Task: estimate the DFT (PBEsol) result for the body-centered cubic wolfram (110) surface (d_slab = 9.0 Å).
Answer: work function 4.96 eV
Measurements on it find a work function of 5.22 eV (single crystal, (110) face, field emission).